Simulation summary

crystal & space group & case & method & remark & result \\
\hline
CaLuNi$_2$As$_2$ & P-3m1 & - & optB86b-vdW & doubtful: it includes the strain energy of another functional's geometry & formation enthalpy -0.94 eV atom⁻¹ \\
Rh$_2$Cu & I4/mmm & keeping the Au$_2$Cu lattice & WC+SOC & - & calculated E$_g$ 0.00 eV \\